First-principles data

DD-PBE0 on HSE06 geometries predicts that the H-vacancy pair (Hᵢ–V_Si) in alpha-quartz SiO₂ (P3₂21) (charge -2, spin 1/2, about C1 symmetry, nucleus: O with 1 H at 1.40 Å and 1 Si at 1.55 Å, 2.77 Å from the atom with the most spin) has a ¹⁷O A_iso of -5.97 MHz, an anisotropic ¹⁷O hyperfine coupling constant b (A∥ = a + 2b) of -2.40 MHz, a ¹⁷O nuclear quadrupole coupling e²Qq/h of -2.93 MHz and a site spin magnetisation (Voronoi-cell integration) of 0.011 electrons.